At the DFT (r2SCAN) level, hessite (Ag2Te) shows an electrons per atom (filled shells, Ag 4d) of 9.9, a band centre from the Fermi level (filled shells, Ag 4d) of -4.42 eV, an electrons per atom (filled shells, Te 5s) of 1.9, a band centre from the Fermi level (filled shells, Te 5s) of -11.52 eV, an electrons per atom (filled shells, Te 5p) of 4.7 and a band centre from the Fermi level (filled shells, Te 5p) of -2.96 eV.
At the DFT (r2SCAN) level, Mo4Nb5Hf (space group P4/mmm) shows an electrons per atom (filled shells, Hf 5d) of 3.0, a band centre from the Fermi level (filled shells, Hf 5d) of -1.51 eV, an electrons per atom (filled shells, Nb 4d) of 4.2, a band centre from the Fermi level (filled shells, Nb 4d) of -1.99 eV, an electrons per atom (filled shells, Mo 4d) of 5.3 and a band centre from the Fermi level (filled shells, Mo 4d) of -1.99 eV.